First-principles data

r2SCAN+rVV10 run on α-quartz SiO2(0001) with a geminal silanol surface concentration of 9.7 × 10¹⁴ cm⁻², surface O atom (bonded to H and Si, and to Al of the adsorbate; donating an H bond to O; level with the adsorbate-free surface's top heavy atom) beside the adsorbed product of the step O-H* + AlMe3 → O-AlMe2* + CH4, 0.70 nm⁻² coverage (remark: the product may have lower forms) finished: bond distance R(O–H) = 0.99 Å, bond distance R(O–Si) = 1.67 Å, substrate–adsorbate bond distance d(O–Al) = 1.93 Å, d(H···O) of the donated H-bond = 1.81 Å
DFT (r2SCAN) run on Zn2SnO4 (P4122) with Zr/(Zr+Zn) = 3.12% (7.7×10²⁰ cm⁻³), neutral dopants periodically arranged on sites of symmetry 2 with 6-fold oxygen coordination, undoped lattice constants from r2SCAN, SOC omitted (remark: not checked against measurements; another form is close in energy, and other methods may prefer it) finished: mean height above the valence-band top of the Zr d level resonant with the conduction band = 4.43 eV, E_min − E_VBM for the Zr d level in the conduction band = 3.98 eV, high-energy edge of the zirconium d level in the conduction band, measured from the top of the valence band = 4.77 eV, filling fraction of the Zr d band within the conduction band = 0.0 %, degree of localisation on Zr of the Zr d level in the conduction band = 51 %
LAK on r2SCAN geometries run on amorphous In-Ga-Zn oxide (In:Ga:Zn = 2:3:1), In atom (neighbours O at 2.08, 2.10 and 2.11 Å; H at 1.77 and 2.19 Å; nearest metal Ga at 3.19 Å; 1.77 Å from the defect) at an O vacancy holding two H (charge 0; as two H on metals; the missing O was bonded to 1 In and 2 Ga; nearest metals In at 1.9 Å, Ga at 2.0 Å, Ga at 2.5 Å, Ga at 3.2 Å and Ga at 3.6 Å) (remark: such values missed their lab check, which had only other elements; a learned potential made the glass; includes a lasting rearrangement of the glass) finished: ¹¹⁵In quadrupolar coupling constant C_Q = -256 MHz, asymmetry parameter of the nuclear quadrupole interaction = 0.32
HSE06-D3(BJ)//r2SCAN+rVV10 run on otherwise H-terminated 4H-SiC(0001) with bilayer steps, reaction CH3Cl(g) → CH3* + Cl* (dissociative adsorption) at two neighbouring atoms of a step's edge (bare C and bare C), in-plane supercell area 2.62 nm² (remark: r2SCAN+rVV10 missed its lab check on barriers; a higher saddle may lie on the way; a spin crossing wasn't calculated) finished: ΔE‡ (from the adsorbed state) = 1.37 eV, transition state energy with respect to the isolated reactants = 1.05 eV, activation energy of the reverse reaction = 4.04 eV, ΔE‡_overall, largest rise from any state to a subsequent one = 1.37 eV
DD-PBE0 on HSE06 geometries run on bixbyite Y2O3, N–vacancy complex (N_{O}–V_{Y}), charge +1, spin 1/2, on the Y site with 6 O at a mean 2.28 Å, about C1 symmetry, nucleus: Y with 6 O at 2.21 to 2.43 Å and 1 N at 2.87 Å, 2.87 Å from the atom with the most spin (remark: the isotropic part lacks core polarization) finished: A_iso(⁸⁹Y) = 4.03 MHz, Y-89 axial HFCC b (A∥ = a_iso + 2b) = -0.43 MHz
r2SCAN+rVV10 on rescaled rev-vdW-DF2 geometries run on single H-for-Si substitution 3.8 Å under the mixed Co–Si termination of CoSi2(110) (remark: the same calculation in rev-vdW-DF2 missed its lab check on pure metals) finished: E_subst(H_Si) relative to ½ H2(g) and Si(s) = 2.20 eV
RPBE//rev-vdW-DF2 run on surface reaction Al(C2H5)Br* → Al(C2H5)* + Br* on aluminum-terminated D023-ZrAl3(110) finished: energy barrier for the surface reaction from the adsorbed initial state = 0.05 eV
RPBE on r2SCAN geometries run on ScAl (Pm-3m), vacancy-assisted La migration, occupying the Sc lattice site, associated with a missing Sc atom (remark: the same calculation in r2SCAN missed its lab check; the whole cell distorts, so it may depend on the cell's size; may not be converged with the cell's size; an upper bound) finished: activation energy for diffusion with a frozen-in vacancy concentration = 1.39 eV